First-principles data

crystal	symmetry	system	functional	conduction band minimum below the vacuum level [eV]
GaAl3O6	R-3	(11-20) surface, 9.8 Å film	r²SCAN	3.94